With PBE, we obtain for InMo₇ [Im-3m] a N(E) within ~0.4 eV of EF of 0.912 states/eV per atom, an isotropic shear modulus μ (Hill approximation) of 86.94 GPa, an isotropic Young's modulus in the Voigt–Reuss–Hill (VRH) scheme of 231.7 GPa, a c11 of 309.8 GPa, a c12 of 191.5 GPa and a c44 of 112.5 GPa. Calculations on a Pb_{Mo} center in WMoSi₄ [Fddd] (1 in 4) with WC yield a N(E) within ~0.4 eV of EF of 0.336 states/eV per atom. Calculations on an As_{Te} center in a sheet of TiPtSe₃Te (25% As) with PBE yield a N(E) within ~0.4 eV of EF of 0.221 states/eV per atom. Calculations on a Vac_{Hf}× center in Ti₂HfCN₂ [P3m1] (24-atom cell) with SCAN yield a N(E) within ~0.4 eV of EF of 0.245 states/eV per atom.